Calculated properties

Q: What does r2SCAN meta-GGA give for tetragonal Cs2NaAsBr2Cl4 [I4/mmm, no. 139] (remark: doubtful: the cell and its end members may not have kept one structure)?
A: The energy of mixing from Cs2NaAsBr6 and Cs2NaAsCl6 in the Fm-3m structure is 5.784 meV/atom.